Simulation summary

According to VASP (PBEsol with hybrid band edges), Cu2O, doped with 10^15 cm⁻³ Li, grown at 600 °C with anion share 1 has an acceptor level of 0.145 eV, a log10 of the compensating charge per cm³ of 18.15, a log10 of the solubility per cm³ of 20.27 and a supersaturation of -0.914 eV. At the VASP (PBEsol) level, GaN, doped with 10^17 cm⁻³ Mg, grown at 1250 °C with anion share 0.9 and 10^−2 bar of hydrogen, annealed at 800 °C (remark: hydrogen from H2 or its compound with the anion, whichever gives it the lower chemical potential) shows an acceptor level of 0.218 eV. At the DFT code (r²SCAN) level, CuGaSe2 containing 10^16.2 Cd atoms/cm³, grown at 525 °C, anion richness 1 (0 = anion-poor, 1 = anion-rich) and copper share 1 shows an acceptor level of 0.0408 eV and a log10 of the compensating charge per cm³ of 18.09.